Simulation summary

When La2OsRu2Ni [C2/m] is calculated with optPBE-vdW, the cell volume per atom is 18.8 Å³ per atom. We ran DD-RSH-CAM on C5H5ClIAs [P21/m] (at 1 GPa) and found that its calculated energy gap is 4.17 eV. We ran HSE03 on SrAgSn [P-6m2] (remark: doubtful) and found that its average Fermi velocity is 9.122 10⁵ m/s. When Sc4Sb2SiP [P-3m1] is calculated with BEEF-vdW, the cell volume per atom is 22.5 Å³ per atom.